Formula	Symmetry	Theory	Result
Sc9Al3O2	P-3m1	DFT-r2SCAN	elastic constant C11 178 GPa; elastic constant C12 54.1 GPa; elastic constant C13 41.6 GPa; elastic constant C33 192 GPa; elastic constant C44 51.0 GPa; elastic constant C14 -14.5 GPa
CaFe6Al6	Immm	DFT-r2SCAN	elastic constant C44 47.4 GPa; elastic constant C55 93.0 GPa; elastic constant C66 53.7 GPa
Ti3CuGa3	C2/m	DFT-r2SCAN	elastic constant C46 1.0 GPa
V3Mn4Al	Pmmm	DFT-r2SCAN	elastic constant C44 55.6 GPa; elastic constant C55 104 GPa; elastic constant C66 104 GPa
ScRhP	Pnma	DFT-r2SCAN	elastic constant C11 269 GPa; elastic constant C12 119 GPa; elastic constant C13 105 GPa; elastic constant C22 283 GPa; elastic constant C23 138 GPa; elastic constant C33 307 GPa
GeWO4	C2/c	r²SCAN+U	elastic constant C44 48.8 GPa; elastic constant C55 62.4 GPa; elastic constant C66 2.0 GPa; elastic constant C15 0.6 GPa; elastic constant C25 1.7 GPa; elastic constant C35 -0.4 GPa
C5H11N2O5P	P-1	r²SCAN+rVV10	elastic constant C45 -0.3 GPa; elastic constant C46 0.0 GPa; elastic constant C56 -0.4 GPa
Sr6In5Ga	Cmmm	DFT-r2SCAN	elastic constant C44 31.1 GPa; elastic constant C55 31.8 GPa; elastic constant C66 9.2 GPa
AgMnAuO4	Imma	r²SCAN+U	elastic constant C11 212 GPa; elastic constant C12 69.2 GPa; elastic constant C13 83.4 GPa; elastic constant C22 182 GPa; elastic constant C23 132 GPa; elastic constant C33 192 GPa
Ag2NiGeS4	P1	DFT-r2SCAN	elastic constant C44 25.2 GPa; elastic constant C55 21.9 GPa; elastic constant C66 26.9 GPa; elastic constant C14 -4.0 GPa; elastic constant C15 -1.2 GPa; elastic constant C16 -0.9 GPa
alpha-quartz-type beryllium difluoride	-	DFT-r2SCAN	elastic constant C11 50.2 GPa; elastic constant C12 9.7 GPa; elastic constant C13 7.9 GPa; elastic constant C33 67.2 GPa; elastic constant C44 34.6 GPa; elastic constant C14 -8.6 GPa
Ca4Al5Si6	Cmc21	DFT-r2SCAN	elastic constant C11 102 GPa; elastic constant C12 53.7 GPa; elastic constant C13 36.4 GPa; elastic constant C22 108 GPa; elastic constant C23 25.7 GPa; elastic constant C33 114 GPa
C2H12Cl2N8O10Sr	P-1	r²SCAN+rVV10	elastic constant C24 3.1 GPa; elastic constant C25 -0.1 GPa; elastic constant C26 -2.1 GPa; elastic constant C34 0.4 GPa; elastic constant C35 0.2 GPa; elastic constant C36 -3.1 GPa
BaMgS2	Pmmn	r²SCAN+rVV10	elastic constant C44 30.0 GPa; elastic constant C55 17.0 GPa; elastic constant C66 39.5 GPa
ErNiGe	Pnma	DFT-r2SCAN	elastic constant C11 190 GPa; elastic constant C12 57.6 GPa; elastic constant C13 73.1 GPa; elastic constant C22 227 GPa; elastic constant C23 105 GPa; elastic constant C33 195 GPa
Sc3MgZr2	P4/mmm	DFT-r2SCAN	elastic constant C11 115 GPa; elastic constant C12 22.1 GPa; elastic constant C13 48.9 GPa; elastic constant C33 81.0 GPa; elastic constant C44 46.5 GPa; elastic constant C66 15.1 GPa